* C15 TiCo₂, substitutional Ag impurity at the Co site, 1 in every 16 substituted: r²SCAN lattice constant a 6.644 Å, average nearest-neighbor distance at the 6-coordinate dopant site 2.455 Å, change in average atomic volume 3.028 %
* cubic ScZrF₆ (scandium zirconium fluoride) (Fm-3m), substitutional Nb impurity at the Zr site, 1 in every 4 substituted: r²SCAN lattice constant a 8.235 Å, average nearest-neighbor distance at the 6-coordinate dopant site 2.085 Å, change in average atomic volume -0.872 %
* orthorhombic BaHOI (Pnma): r²SCAN lattice constant a 8.046 Å, length of lattice vector b 4.510 Å, c-axis lattice parameter 11.22 Å
* trigonal ScRhAs (scandium rhodium arsenide) (P31m), substitutional P impurity at the As site (next to 6 Rh and 3 Sc), 1 in every 9 substituted: GGA-PBEsol lattice constant a 6.557 Å, c-axis lattice parameter 3.825 Å, average nearest-neighbor distance at the 9-coordinate dopant site 2.516 Å, change in average atomic volume -0.888 %
* tetragonal intermetallic MgTi₂Sn (P4/mmm), substitutional In impurity at the Mg site, 1 in every 8 substituted: r²SCAN lattice constant a 4.169 Å, c-axis lattice parameter 4.303 Å, average nearest-neighbor distance at the 12-coordinate dopant site 2.985 Å, change in average atomic volume 0.265 %
* rhombohedral Ca₂BiSbO₆ (R-3): r²SCAN lattice constant a 5.875 Å, c-axis lattice parameter 14.13 Å
* Ti2WP2 (P4/mbm): r²SCAN lattice constant a 6.402 Å, c-axis lattice parameter 3.433 Å, crystal density 8.060 g/cm³, mean NN distance 2.483 Å, average bond length from W to its 4 closest atoms 2.471 Å
* cubic TiRuFeGe (titanium ruthenium iron germanide) (F-43m): r²SCAN lattice constant a 5.907 Å, crystal density 8.940 g/cm³, mean NN distance 2.558 Å, smallest interatomic separation 2.558 Å
* trigonal In₄P₂AsSb (P3m1): r²SCAN lattice constant a 4.314 Å, c-axis lattice parameter 14.23 Å
* rhombohedral Ta₁₄AuS₂ (tantalum gold sulfide) (R-3), substitutional N impurity at the S site, 1 in every 4 substituted: r²SCAN lattice constant a 7.430 Å, c-axis lattice parameter 18.19 Å, average nearest-neighbor distance at the 6-coordinate dopant site 2.298 Å, change in average atomic volume -1.263 %
* trigonal ZnS (zinc monosulfide) (P3m1), substitutional Si impurity at the S site (site 6 of 8), 1 in every 24 substituted: r²SCAN lattice constant a 3.802 Å, c-axis lattice parameter 25.16 Å, average nearest-neighbor distance at the 4-coordinate dopant site 2.426 Å, change in average atomic volume 0.748 %
* GaAlBP3 (P3m1), Te substituting for P (next to 1 B), 1 in 27: r²SCAN lattice constant a 3.663 Å, c-axis lattice parameter 9.153 Å, average nearest-neighbor distance at the doped site 2.278 Å, change in average atomic volume 1.310 %
* tetragonal La₂MoO₆ (lanthanum molybdenum oxide) (I4₁/acd), substitutional Se impurity at the O site (4-fold site), 1 in every 24 substituted: r²SCAN lattice constant a 5.915 Å, c-axis lattice parameter 32.85 Å, average nearest-neighbor distance at the 4-coordinate dopant site 2.884 Å, change in average atomic volume 6.122 %
* L10 VIr (P4/mmm), Mg substituting for V, 1 in 16: r²SCAN lattice constant a 2.755 Å, c-axis lattice parameter 3.615 Å, average nearest-neighbor distance at the 12-coordinate dopant site 2.743 Å, change in average atomic volume 0.553 %
* Co5Rh2Ni (Cm): GGA-PBEsol lattice constant a 4.411 Å, length of lattice vector b 2.547 Å, c-axis lattice parameter 16.36 Å, crystal density 10.15 g/cm³, mean NN distance 2.463 Å, average bond length from Rh to its 12 closest atoms 2.566 Å
* monoclinic Ge₃Bi₂Te₆ (Cm): r2SCAN+rVV10 lattice constant a 7.343 Å, length of lattice vector b 4.243 Å, c-axis lattice parameter 21.69 Å
* rhombohedral Sc₃CrS₆ (scandium chromium sulfide) (R-3), substitutional Br impurity at the S site, with 16.7% bromine: r²SCAN lattice constant a 6.479 Å, c-axis lattice parameter 18.21 Å, average nearest-neighbor distance at the 4-coordinate dopant site 2.870 Å, change in average atomic volume 7.829 %
* orthorhombic Ba₇Al₄Ge₉ (barium aluminum germanide) (Fmm2), substitutional Hg impurity at the Al site (4-fold site), 1 in every 8 substituted: r²SCAN lattice constant a 10.41 Å, length of lattice vector b 26.04 Å, c-axis lattice parameter 8.682 Å, average nearest-neighbor distance at the 4-coordinate dopant site 2.704 Å, change in average atomic volume 0.853 %
* monoclinic ordered Sn₀.₁₂₅Ge₀.₇₅Si₀.₁₂₅ (Cm): r²SCAN lattice constant a 26.70 Å, length of lattice vector b 4.072 Å, c-axis lattice parameter 7.058 Å
* monoclinic SrCa₅S₆ (strontium calcium sulfide) (C2/m), substitutional Sb impurity at the S site (site 1 of 2), 1 in every 18 substituted: HSE lattice constant a 7.145 Å, length of lattice vector b 12.33 Å, c-axis lattice parameter 7.069 Å, average nearest-neighbor distance at the 6-coordinate dopant site 3.053 Å, change in average atomic volume 2.431 %
* gamma-TiCu, substitutional Ta impurity at the Ti site, 1 in every 16 substituted: r²SCAN lattice constant a 3.105 Å, c-axis lattice parameter 5.871 Å, average nearest-neighbor distance at the 14-coordinate dopant site 2.862 Å, change in average atomic volume 0.325 %
* rhombohedral WTi₂VC₄ (tungsten titanium vanadium carbide) (R-3m), substitutional Fe impurity at the W site, 1 in every 4 substituted: r²SCAN lattice constant a 3.010 Å, c-axis lattice parameter 29.73 Å, average nearest-neighbor distance at the 6-coordinate dopant site 2.120 Å, change in average atomic volume -1.320 %
* tetragonal MgIn₂Se₄ (magnesium indium selenide) (I-42m): HSE lattice constant a 5.820 Å, c-axis lattice parameter 11.94 Å, crystal density 4.678 g/cm³, mean NN distance 2.593 Å, smallest interatomic separation 2.588 Å
* B2 VRu (Pm-3m), Ca substituting for V, 25% Ca: r²SCAN lattice constant a 3.059 Å, average nearest-neighbor distance at the 8-coordinate dopant site 2.649 Å, change in average atomic volume 7.519 %